Zr$_{3}$Si$_{2}$ (#127) by DFT (r2SCAN) → shear modulus μ 94 GPa, Young's modulus (Y) 231 GPa
Ni2SnI6 (R3m), (10-11) surface by r²SCAN+rVV10 → surface formation energy 0.25 J m⁻²